DFT results

| compound | system | method | remark | result |
|---|---|---|---|---|
| methylated a-SiO$_2$ (SiOCH model) with 2.8 Si-CH$_3$ and 1.4 OH per nm² | reaction O-H* + SiH2(NEt2)2 → O-SiH2(NEt2)* + HNEt2 (SiH2(NEt2)2 = bis(diethylamino)silane), 1.45 nm² supercell | r2SCAN+rVV10 | one patch of a glass that a learned potential made; the slab may have a lower form | H–N separation at the saddle point for the bond that forms 1.07 Å; Si–O separation at the saddle point for the bond that forms 2.54 Å; d$_{TS}$(O–H) of the bond cleaved in the reaction 1.55 Å; d$_{TS}$(Si–N) of the bond cleaved in the reaction 1.87 Å; TS imaginary frequency (lower bound) 83 cm-1; zero-point energy correction to the transition-state energy relative to the separated reactants 0.10 eV |
| (0001) surface of β-Si$_3$N$_4$ covered by 6.0 NH$_2$ and 6.0 NH per nm² | reaction N-H* + Hf(NEtMe)4 → N-Hf(NEtMe)3* + HNEtMe (first ligand exchange), 1.50 nm² surface cell | r2SCAN+rVV10 | - | R(H-N) in the transition-state geometry, new bond 1.28 Å; R(Hf-N) in the transition-state geometry, new bond 2.39 Å; TS bond length of the N–H bond that is cleaved 1.34 Å; TS bond length of the Hf–N bond that is cleaved 2.22 Å; lower limit of the transition-state imaginary frequency 1232 cm-1 |